r2SCAN+D3(BJ)-ATM gives the point defect V_Sr^0 in SnZrSr2O6 in C2/m (cell size N_atoms = 30) a theoretical widest gap near the Fermi level of 4.828 eV and a theoretical gap between filled and empty levels of 0.000 eV.

DFT (LDA) gives Cl substituting for S in Zn3SSe2 in Cc (1 in 6) a theoretical widest gap near the Fermi level of 1.168 eV and a theoretical gap between filled and empty levels of 0.000 eV.

In experiments on undoped GeTe (R3m), the optical gap is 0.8 eV (crystalline, approximate absorption edge, probably Burstein-shifted above the true gap). DFT (r2SCAN) predicts that Fe substituting for Ge in alpha-GeTe in R3m (3.7% Fe) (remark: doubtful: the moment doesn't fit the electron count, so bands are partly filled on this k-mesh) has a theoretical widest gap near the Fermi level of 0.539 eV and a theoretical gap between filled and empty levels of 0.000 eV.

Measurements on undoped AgInSe2 (chalcopyrite, I-42d) find a band gap of 1.24 eV (direct). hybrid DFT (HSE06) predicts that the point defect Na_In in chalcopyrite silver indium selenide in I-42d (site fraction 1/8) has a theoretical widest gap near the Fermi level of 0.957 eV and a theoretical gap between filled and empty levels of 0.000 eV.

hybrid DFT (HSE06) predicts that Sn substituting for P (site 1 of 2) in NaP4N7 in C2/c (1 in 16) has a theoretical widest gap near the Fermi level of 3.279 eV, a theoretical gap between filled and empty levels of 2.110 eV, a net spin moment of the cell of 1 μB and a largest spin moment on one atom of 0.484 μB.

hybrid DFT (HSE06) gives the point defect V_O^0 (site 3 of 4) in ordered Sn0.25Ge0.75O2 in P2/m (cell size N_atoms = 48) a theoretical widest gap near the Fermi level of 2.076 eV and a theoretical gap between filled and empty levels of 2.076 eV.

LMBJ predicts that the point defect K_Cs in CaCsN3O6 in R3 (site fraction 1/4) has a theoretical widest gap near the Fermi level of 4.944 eV and a theoretical gap between filled and empty levels of 4.944 eV.

PBE0 predicts that Mn3Cs2Te4 in Ibam (remark: not the ground state) has a theoretical widest gap near the Fermi level of 2.722 eV, a theoretical gap between filled and empty levels of 2.722 eV and a largest spin moment on one atom of 4.665 μB.

hybrid DFT (HSE06) gives the point defect V_Cl^0 (site 5 of 5) in La2Cl5At in Pm (cell size N_atoms = 32) (remark: doubtful: this method may have relaxed the cell to another structure than the given one) a theoretical widest gap near the Fermi level of 2.895 eV and a theoretical gap between filled and empty levels of 0.852 eV.

HISS predicts that the point defect V_Y^0 in a sheet of YI3 (yttrium iodide) (cell size N_atoms = 32) has a theoretical widest gap near the Fermi level of 1.672 eV and a largest spin moment on one atom of 0.330 μB.

hybrid DFT (HSE06) gives a sheet of InSbSe3 a theoretical widest gap near the Fermi level of 0.787 eV and a theoretical gap between filled and empty levels of 0.787 eV.

hybrid DFT (HSE06) predicts that BaAg2SiSTe3 in P1 has a theoretical widest gap near the Fermi level of 1.267 eV and a theoretical gap between filled and empty levels of 1.267 eV.